DFT results

Formula; Symmetry; Theory; Result
Ti2RhPd2; Cmcm, No. 63; r2SCAN meta-GGA; "mean Bader basin volume (Ti) 9.5 Å³; mean Bader basin volume (Rh) 20.6 Å³; mean Bader basin volume (Pd) 17.8 Å³"
C12H33F12N6NaO12Si2; P-1; r²SCAN+rVV10; mean Bader basin volume (F) 14.0 Å³
TlLaP2Se6; P21/c, No. 14; r²SCAN+rVV10; "mean Bader basin volume (Tl) 30.3 Å³; mean Bader basin volume (La) 22.0 Å³; mean Bader basin volume (P) 14.6 Å³; mean Bader basin volume (Se) 31.1 Å³"
C18H32CuN2O8P2; P-1, No. 2; r²SCAN+rVV10; "mean Bader basin volume (N) 12.2 Å³; mean Bader basin volume (H) 5.5 Å³; mean Bader basin volume (Cu) 9.6 Å³; mean Bader basin volume (C) 9.9 Å³; mean Bader basin volume (P) 3.5 Å³; mean Bader basin volume (O) 16.8 Å³"
Ba2ZnBi2; Cmc21, No. 36; r²SCAN+rVV10; "mean Bader basin volume (Ba) 31.3 Å³; mean Bader basin volume (Zn) 22.1 Å³; mean Bader basin volume (Bi) 52.0 Å³"
LiSc3Pa3S8; R-3m, No. 166; r2SCAN meta-GGA; "mean Bader basin volume (Li) 3.6 Å³; mean Bader basin volume (Sc) 10.6 Å³; mean Bader basin volume (Pa) 21.0 Å³; mean Bader basin volume (S) 26.1 Å³"
KLiHg2Br6; R-3; r²SCAN+rVV10; "mean Bader basin volume (K) 20.7 Å³; mean Bader basin volume (Li) 3.8 Å³; mean Bader basin volume (Hg) 27.9 Å³; mean Bader basin volume (Br) 38.9 Å³"
KCdInBr6; P-31c, No. 163; r²SCAN+rVV10; "mean Bader basin volume (K) 22.0 Å³; mean Bader basin volume (Cd) 17.0 Å³; mean Bader basin volume (In) 15.2 Å³; mean Bader basin volume (Br) 39.7 Å³"
Ti4CrPd3; P4/mmm, No. 123; r2SCAN meta-GGA; "mean Bader basin volume (Ti) 10.9 Å³; mean Bader basin volume (Cr) 16.6 Å³; mean Bader basin volume (Pd) 20.7 Å³"
CaSc2Ni3; P4/mmm, No. 123; r2SCAN meta-GGA; "mean Bader basin volume (Ca) 14.0 Å³; mean Bader basin volume (Sc) 10.8 Å³; mean Bader basin volume (Ni) 21.9 Å³"
CuAlBrCl3; P1, No. 1; r²SCAN+rVV10; "mean Bader basin volume (Cu) 15.0 Å³; mean Bader basin volume (Al) 4.8 Å³; mean Bader basin volume (Br) 35.4 Å³; mean Bader basin volume (Cl) 30.7 Å³"
Ti3Ir; Immm, No. 71; r2SCAN meta-GGA; "mean Bader basin volume (Ti) 12.3 Å³; mean Bader basin volume (Ir) 25.6 Å³"
Rb2PoBr6; I4/m, No. 87; r²SCAN+rVV10; "mean Bader basin volume (Rb) 29.9 Å³; mean Bader basin volume (Po) 20.5 Å³; mean Bader basin volume (Br) 39.1 Å³"
Rb3NaU3S8; R-3m, No. 166; r²SCAN+rVV10; "mean Bader basin volume (Rb) 28.7 Å³; mean Bader basin volume (Na) 9.1 Å³; mean Bader basin volume (U) 19.9 Å³; mean Bader basin volume (S) 33.7 Å³"
Hf2MnAl3; P63/mmc, No. 194; r2SCAN meta-GGA; "mean Bader basin volume (Hf) 17.1 Å³; mean Bader basin volume (Mn) 18.8 Å³; mean Bader basin volume (Al) 16.2 Å³"
Ti5PtSb3; P63/mcm; r2SCAN meta-GGA; "mean Bader basin volume (Ti) 11.6 Å³; mean Bader basin volume (Pt) 21.7 Å³; mean Bader basin volume (Sb) 27.6 Å³"